Computed values

| Crystal | Symmetry | System | Functional | Result | experiment |
|---|---|---|---|---|---|
| F₅MoNTl₃ | P1 | wavelength: 193 | HSE06 | n(193 nm, HSE06) 2.09; Δn at 193 nm (HSE06 bands) 0.357 | - |
| Te₃Zr₂ | R-3 | - | r2SCAN+rVV10 | transport spin polarisation P_t (negative for minority spin) 0.00 %; root-mean-square band velocity at E_F 3.97 10⁵ m/s; ħω_p (minimum over directions) 0.82 eV; ρ_0λ 32.3 10⁻¹⁶ Ω m²; (ρλ)_min (best transport axis) 22.5 10⁻¹⁶ Ω m²; resistivity scaling figure of merit ρ_0 × λ (worst axis) 240.2 10⁻¹⁶ Ω m² | - |
| CuLuO₃ | Pnma | - | r2SCAN+U | calculated Kane energy at the minimum direct band gap 0.45 eV; calculated absorption onset offset E_onset − E_g 0.05 eV; Δn at 589 nm 0.458; 589 nm refractive index 2.44 | - |
| PdPt₂Se₃ | P4₂/mbc | - | HSE06 | calculated direct gap E_g^dir 1.04 eV; calculated fundamental gap including spin–orbit effects 0.92 eV; D_calc 10.24 g/cm3; energy relative to competing phases 18 meV/atom | - |
| CdF₅InOZn | Pca2₁ | - | HSE06 | calculated direct gap E_g^dir 3.11 eV | - |
| calcite-type BInO₃ | - | - | r²SCAN | shear modulus 77 GPa; modulus of elasticity 202 GPa | - |
| Al₂Co₂Ge | P-4c2 | - | r2SCAN+rVV10 | D_calc 6.28 g/cm3; E_coh 4.48 eV/atom; density of states at the Fermi level 0.282 per eV per atom | - |
| Fe₂Lu₃Si₃ | Cmcm | - | r²SCAN | site magnetic moment (max.) 2.04 μB; J_s 0.00 T; spin polarization ratio at the Fermi energy (absolute value) 0.00 %; FM stabilisation energy against the most favourable competing order -93 meV per magnetic atom | - |
| A15 GeNb₃ | - | - | r²SCAN | formation enthalpy -0.3 eV/atom | - |
| Cu₂O₄Ti | C2/m | - | r²SCAN | site magnetic moment (max.) 0.54 μB; J_s 0.00 T; FM stabilisation energy against the most favourable competing order -39 meV per magnetic atom | - |
| wurtzite OZn | P6₃mc | - | r2SCAN, quasi-harmonic to first order | mean linear thermal expansion coefficient at 300 K from r2SCAN 4.1 ×10⁻⁶ K⁻¹; r²SCAN mean coefficient of linear thermal expansion (CLTE) between 300 and 1000 K 5.7 ×10⁻⁶ K⁻¹; thermodynamic Gruneisen parameter γ_th at T = 300 K from the r2SCAN meta-GGA 0.65; r2SCAN thermal pressure coefficient at 300 K 1.81 MPa/K | linear thermal expansion coefficient = 4 10⁻⁶/K (zincite), Grüneisen parameter = 0.81 |
| MgMnSe₂ | P-4m2 | - | r²SCAN | formation enthalpy -1.2 eV/atom | - |